Computed values

According to mBJ, ScIn₃O₆ (R3, No. 146) (remark: doubtful) has a hole mass (harmonic mean over directions) of 2.381 m_e.
According to GGA-PBEsol, Sn₂SO₅ (C2/m, No. 12) (in the unit cell of Pb₂SO₅) has a mean electron effective mass of 0.58 m_e.